At the r2SCAN+rVV10 level, the band of the antisymmetric C-H stretch of CH3 bonded to C (2 modes per cell) at the reacting site after the step Si-H* + Hf(NEtMe)4 → Si-NEtMe* + HfH(NEtMe)3 on Si(100)-(2×1), with one H on each dimer atom (1.2 nm² cell) (remark: the product may have lower forms) shows an average bond length for the stretching mode of 1.093 angstrom and a Cartesian harmonic force constant k coupling the two atoms along their bond of 29.9 eV/Å². According to rev-vdW-DF2, the band of the O-H stretch of hydrogen-bonded OH bonded to Si (the lower in wavenumber of 2 such; one mode per cell) at the reacting site after the step O-H* + SiMe2(NMe2)2 → O-SiMe(NMe2)2* + CH4 on α-cristobalite SiO2(101) with 4.9 single silanols per nm² (1.6 nm² cell) (remark: the product may have lower forms) has an average bond length for the stretching mode of 1.035 angstrom.